crystal  symmetry  system  theory  remark  substitution energy E_sub [eV]
monoclinic Y₂ZrO₅  C2/c  substitutional N impurity at the O site (site 3 of 3), 1 out of 20  TPSS  doubtful: it includes the strain energy of another functional's geometry  5.27
cubic MgZn₃Se₄  P4̄3m  substitutional Te impurity at the Se site, 1 out of 16  DFT (r2SCAN)  -  0.78